Calculated properties

| Crystal | Space group | Case | Theory | Remark | Result |
|---|---|---|---|---|---|
| (10-14) MgCl2 | - | reaction Mg(CH3)* + Cl* + CH4(g) → Mg(CH3)2* + HCl(g) at a top Mg atom (originally bonded to 5 Cl), surface area of 1.56 nm² per cell | ωB97M-V//r2SCAN+rVV10 | not checked against measurements | reaction energy of the ligand's uptake 2.87 eV |
| clean Ir(111) surface | - | Ti atom (bonded to 4 F, and to Ir of the surface) of intact adsorbed TiF4, 0.98 nm⁻² coverage | RPBE ΔSCF on r2SCAN+rVV10 geometries | its lab check passed, but had no case like this; its calibration, in a metal, may not carry over; less sure for a transition metal in a compound | core-level Ti 2p3/2 binding energy (from the Fermi level, calibrated to one measured line) 455.98 eV |
| gas-phase reaction Sn(nacnac)2 → Sn(nacnac) + nacnac | - | nacnac: N,N'-dimethyl-2,4-pentanediiminato | r2SCAN-D4//PBE0-D3(BJ) | not checked against measurements | bond dissociation enthalpy at 298 K 279.3 kJ/mol |
| reaction Se(CF3)(g) + e⁻ → Se⁻(g) + CF3⁺(g) + e⁻ | - | - | PBE0-D3(BJ)//ωB97X-D3(BJ) | not checked against measurements | thermochemical threshold energy at 0 K 9.68 eV |
| vacancy-compensated Al-doped HfO2 in the antipolar Pbca structure, 6.25% Al on cation sites, 1.56% V_O on O sites | - | in-plane lattice fixed to the polar phase's (111) plane at -2% biaxial strain, most stable orientation of this phase, one Hf30Al2O63 special quasirandom structure | r2SCAN+rVV10 | not checked against measurements; the polar phase is strongly distorted | energy relative to the polar Pca21 film -3.5 meV per formula unit |
| amorphous InGaZnO4 of low density (4.75 g/cm³) | - | Zn atom (neighbours O at 1.94, 1.98, 1.99 and 2.44 Å; H at 1.78 Å; nearest metal Ga at 2.92 Å; 1.78 Å from the defect) at an O vacancy holding two H (charge 0; as two H on metals; the missing O was bonded to 2 In and 1 Zn; nearest metals In at 2.1 Å, In at 2.5 Å, Zn at 2.5 Å, Zn at 2.6 Å and Zn at 3.7 Å) | LAK on r2SCAN geometries | such values missed their lab check; a learned potential made the glass | quadrupole coupling C_Q of ⁶⁷Zn 14.2 MHz; field-gradient asymmetry η 0.78 |
| clean (-111)-oriented monoclinic ZrO2 surface | - | surface Zr atom (bonded to 6 O, and to O of the adsorbate; 1.0 Å below the adsorbate-free surface's top heavy atom; one of 2 alike) beside intact adsorbed hexafluoroacetylacetone (enol), 0.75 nm⁻² coverage | PBEsol ΔSCF on r2SCAN+rVV10 geometries | its lab check passed, but had no case like this; its calibration, in a metal, may not carry over; at best metastable, as a reacted form is lower; less sure for a transition metal in a compound | core-level Zr 3d5/2 binding energy (from the vacuum level of the adsorbate-free surface, calibrated to one measured line) 186.54 eV |
| gas-phase reaction MoCl4(OiPr) → MoCl3(OiPr) + Cl | - | - | a collision-limit estimate on PBE0-D3(BJ) | not checked against measurements | log10 of an upper bound on the high-pressure rate constant in s⁻¹ (200 °C) -9.0; log10 of an upper bound on the high-pressure rate constant in s⁻¹ (300 °C) -4.5; log10 of an upper bound on the high-pressure rate constant in s⁻¹ (400 °C) -1.3 |
| beta-silicon nitride | P6_3/m | vacancy–Ti defect pair (V_N–Ti_Si), charge -1, on the N site with 3 Si at 1.73 Å, atom: Ti with 3 N at 1.96 to 2.08 Å and 1 Si at 2.51 Å, part of the defect | r²SCAN | the vacancy's electrons may be shared out unevenly | Bader charge of Ti (ground state) 1.72 e |
| Cl atom loss from gaseous TiFCl to form TiF | - | - | r2SCAN-D4//ωB97X-D3(BJ) | not checked against measurements | bond dissociation energy at 0 K 4.98 eV |
| hydroxylated α-Al2O3(0001) termination with 15.3 μ-OH/nm² | - | Cl atom (in CH3AlCl; bonded to Al; accepting an H bond from O) of the adsorbed product of the step O-H* + AlMe2Cl → O-AlMeCl* + CH4, 0.73 nm⁻² coverage | HSE06 ΔSCF on r2SCAN+rVV10 geometries | its lab check passed, but had no case like this; the product may have lower forms | core-level Cl 2p3/2 binding energy (from the vacuum level of the adsorbate-free surface, calibrated to one measured line) 201.96 eV |
| AgCuO2 | C2/m | r2SCAN structure, axes b < c < a | PBEsol + Boltzmann transport with a constant mean free path | not checked against measurements; it has a gap, or nearly one, in some functional, so may be no metal; the lattice has imaginary phonons at 295 K in one or more functionals | transverse orbital magnetoresistance Δρ/ρ (averaged over three axes, with field times mean free path at 100 T nm) 1.1 %; transverse orbital magnetoresistance Δρ/ρ (averaged over three axes, with field times mean free path at 1000 T nm) 54 %; longitudinal orbital magnetoresistance Δρ/ρ (averaged over three axes, with field times mean free path at 100 T nm) 0.32 %; longitudinal orbital magnetoresistance Δρ/ρ (averaged over three axes, with field times mean free path at 1000 T nm) 11 % |